First-principles data

Calculations on Pb4Sr2O4BrCl3 (space group P1) with r²SCAN+rVV10 yield a calculated smallest direct gap of 2.827 eV.

Calculations on SnTiO4 (space group I-4m2) with hybrid DFT (HSE06) yield a calculated smallest direct gap of 4.363 eV.

With HSEsol, we obtain for TiCs2F2I4 (space group C2/m) a calculated smallest direct gap of 1.868 eV and a median energy of the optical transitions of 7.630 eV.

With DD-RSH-CAM, we obtain for krypton (Kr) (space group Fm-3m) (4 GPa) a calculated smallest direct gap of 11.78 eV. In experiments on Kr (solid, Fm-3m) at ambient pressure, the band gap is 11.6 eV (single crystal).

With PBE0+SOC, we obtain for AuCaF5 (space group P-1) a calculated smallest direct gap of 5.502 eV, a shear modulus (Hill average) of 10.19 GPa, a Young's modulus (Hill average) of 24.77 GPa, a Poisson's ratio (Hill average) of 0.216, a longitudinal speed of sound in a polycrystal of 2.579 km/s and a transverse speed of sound in a polycrystal of 1.552 km/s.

Calculations on a sheet of PbFI with hybrid DFT (HSE06) yield a calculated smallest direct gap of 3.633 eV and a mean in-plane Young's modulus of the sheet of 45.98 N/m.

With CAM-B3LYP, we obtain for ScSiSe3 (space group R-3) a calculated smallest direct gap of 4.976 eV.

With hybrid DFT (HSE06), we obtain for TaRuFeAl (space group F-43m) a calculated smallest direct gap of 1.341 eV, a hole mass (harmonic mean over directions) of 0.430 m_e, a shear modulus (Hill average) of 164.1 GPa, a Young's modulus (Hill average) of 404.1 GPa, an elastic constant C11 of 456.5 GPa and an elastic constant C12 of 147.5 GPa.